First-principles data

According to PBEsol+D3(BJ), Bi substituting for Sr (8-fold site) in Sr2GeO4 in P21/c (1 in 8) (remark: doubtful: it includes the strain energy of another functional's geometry) has a ΔE_sub of 6.71 eV.
At the DFT (PBEsol) level, P replacing O (next to 4 Sc) in ScO₂ in C2/m (1 of 16 replaced) shows a ΔE_sub of 4.90 eV.
According to DFT (PBEsol), As substituting for Sb in Ni9Zn2Sb in P4/mmm (1 in 4) has a ΔE_sub of -0.15 eV.
According to DFT (PBEsol), Fe substituting for Pt in PtCu3 in Pm-3m (1 in 8) has a ΔE_sub of 1.30 eV.
According to SevenNet-l3i5 (machine-learned potential), Cd substituting for Mg in Mg3Pd2Ag3 in P-62m (1 in 9) has a ΔE_sub of 0.50 eV.
At the DFT (PBEsol) level, In replacing Cd in CdSnAsSb in R3m (1 of 7 replaced) (remark: doubtful) shows a ΔE_sub of -0.10 eV.
At the r2SCAN+SOC level, Sc replacing Ca in Sr₂CaAu₂ in P4/mbm (1 of 6 replaced) (remark: doubtful: it includes the strain energy of another functional's geometry) shows a ΔE_sub of 0.55 eV.
At the DFT (PBEsol) level, Ni replacing Fe in RuFeIr₆ in P4/mmm (1 of 4 replaced) (remark: doubtful: the cells may be in different spin or electronic states, so their differences needn't come from the stated change) shows a ΔE_sub of 0.20 eV.
At the PET-OMat-S (machine-learned potential) level, Ge substituting for Si (next to 6 Ni, 1 Ru and 6 Si) in RuNi3Si4 in R3 (1 in 16) shows a ΔE_sub of 0.64 eV.
According to AM05, As replacing P in Cs₂PtP₂ in C2/c (1 of 12 replaced) (remark: doubtful: it includes the strain energy of another functional's geometry) has a ΔE_sub of 0.15 eV.
At the DFT-LDA level, Cd replacing In (site 3 of 5) in In₅Al₂P₇ in P1 (1 of 10 replaced) (remark: doubtful: it includes the strain energy of another functional's geometry) shows a ΔE_sub of 1.02 eV.
According to DFT (r2SCAN), Ga replacing Al (site 2 of 4) in ScHf₃Al₈ in Cm (1 of 24 replaced) has a ΔE_sub of 0.04 eV.
At the r2SCAN+D4 level, Cl replacing S in InHS in P1̄ (1 of 8 replaced) shows a ΔE_sub of 0.75 eV.
At the hybrid DFT (HSE06) level, Ca replacing Sr in Sr₂Rh₃Sn in R3̄m (1 of 8 replaced) shows a ΔE_sub of -0.28 eV.
At the DFT (PBEsol) level, Ga substituting for Ge (8-fold site) in Y2Pt4InGe3 in C222 (1 in 9) shows a ΔE_sub of -0.21 eV.
According to DFT (r2SCAN), Lu replacing La in LaTa₂N₄ in Cmcm (1 of 6 replaced) has a ΔE_sub of -0.32 eV.
According to rMS-RPBEl, Au replacing Ta in 2H-TaSe₂ (1 of 8 replaced) (remark: doubtful: it includes the strain energy of another functional's geometry) has a ΔE_sub of 2.79 eV.
According to DFT (PBEsol), Si replacing Co in Heusler FeCo₂Ge (1 of 16 replaced) has a ΔE_sub of 1.47 eV.
At the DFT-LDA level, Bi replacing Sn (site 2 of 3) in Sn₅Te₇ in P3̄m1 (1 of 15 replaced) (remark: doubtful: it includes the strain energy of another functional's geometry) shows a ΔE_sub of 0.09 eV.
At the DFT (PBEsol) level, Ga replacing Pt (site 3 of 5) in RuPt₁₂Pd₃ in P4/mmm (1 of 24 replaced) shows a ΔE_sub of -1.66 eV.
According to DFT (PBEsol), As replacing Te (site 4 of 4) in Cd₅HgS₂Te₄ in P3m1 (1 of 12 replaced) has a ΔE_sub of 1.01 eV.
At the SCAN+rVV10 level, Si replacing Al (site 4 of 4) in Al₇N₂As₅ in Cm (1 of 14 replaced) shows a ΔE_sub of 1.14 eV.
At the hybrid DFT (HSE06) level, Cr replacing Pt in pyrite PtN₂ (1 of 8 replaced) (remark: doubtful: it includes the strain energy of another functional's geometry) shows a ΔE_sub of -0.84 eV.
According to DFT (r2SCAN), Sb replacing Ge in YPdZnGe₂ in I4̄m2 (1 of 10 replaced) (remark: doubtful) has a ΔE_sub of 0.58 eV.
At the DFT (r2SCAN) level, Te replacing P (6-fold site) in Mo₂P₃ in P6̄m2 (1 of 21 replaced) shows a ΔE_sub of 3.34 eV.
At the vdW-DF2 level, Sn substituting for Sb in In3GaAs2Sb2 in Pmm2 (1 in 8) (remark: doubtful: it includes the strain energy of another functional's geometry) shows a ΔE_sub of 0.61 eV.
According to SOGGA, Nb substituting for V (8-fold site) in V3Mn4Si in R-3m (1 in 12) (remark: doubtful: it includes the strain energy of another functional's geometry) has a ΔE_sub of 0.90 eV.
At the DFT (PBEsol) level, Au substituting for Hg in Mg2CdHgSe4 in I-42m (1 in 4) shows a ΔE_sub of 1.42 eV.
At the PET-OMat-S (machine-learned potential) level, Sn substituting for Al in Cu2ZnAlSe4 in I-42m (1 in 4) shows a ΔE_sub of 0.99 eV.
At the PET-OMAD-S (machine-learned potential) level, Nb substituting for Si in C40 CrSi2 in P6222 (1 in 18) shows a ΔE_sub of 1.68 eV.
According to DFT (r2SCAN), Re replacing Cd in stannite-type Cu₂CdGeTe₄ (1 of 4 replaced) has a ΔE_sub of 3.47 eV.
At the MACE-MPA-0 (machine-learned potential) level, Cr replacing Mo in TiTaWMo in F4̄3m (1 of 8 replaced) shows a ΔE_sub of 0.31 eV.